{"compound": "Y3BiO3", "space_group": "C2/m", "method": "r²SCAN + SOC", "remark": "The undoped crystal's own electrons and holes change the coefficient by 10 μV/K or more up to 10¹⁹ per cm³ at 600 K and up to 10¹⁹ at 900 K, and the second set's often at heavier doping and lower temperature too. Those values hang on the gap, and on giving electrons and holes the same relaxation time. r2SCAN usually makes a gap too narrow. HSE06 gives these bands a gap of 0.70 eV", "σ/τ (no doping, third principal direction, T = 300 K) [×10¹⁸ per Ω m s]": 0.00018, "σ/τ (no doping, third principal direction, T = 600 K) [×10¹⁸ per Ω m s]": 0.033, "σ/τ (no doping, third principal direction, T = 900 K) [×10¹⁸ per Ω m s]": 0.20}
{"compound": "orthorhombic BaErCuSe₃", "space_group": "No. 63", "system": "at 300 K", "method": "r²SCAN+rVV10", "lattice thermal conductivity κ_L of an individual 100 nm crystallite along the a axis [W/m·K]": 2.6, "lattice thermal conductivity along the b axis within a single 100 nm grain [W/m·K]": 1.0, "lattice thermal conductivity κ_L of an individual 100 nm crystallite along the c axis [W/m·K]": 1.4}
{"compound": "orthorhombic Ba₂LaInTe₅", "space_group": "No. 36", "method": "r²SCAN+rVV10", "heat of formation [eV/atom]": -1.61}
{"compound": "hexagonal CsMo₃Se₃", "space_group": "No. 176", "system": "holes", "method": "r²SCAN + SOC", "remark": "The undoped crystal's own electrons and holes change the coefficient by 10 μV/K or more up to 10²⁰ per cm³ at 300 K, up to 10²⁰ at 600 K and up to 10²⁰ at 900 K, and the second set's often at heavier doping and lower temperature too. Those values, of which some even have their sign reversed, hang on the gap, and on giving electrons and holes the same relaxation time. r2SCAN usually makes a gap too narrow. HSE06 gives these bands a gap of 0.02 eV", "Seebeck coefficient at 600 K and a carrier concentration of 1e+18 cm⁻³ [μV K⁻¹]": -2, "Seebeck coefficient at 600 K and a carrier concentration of 1e+19 cm⁻³ [μV K⁻¹]": -2, "Seebeck coefficient at 600 K and a carrier concentration of 1e+20 cm⁻³ [μV K⁻¹]": -2}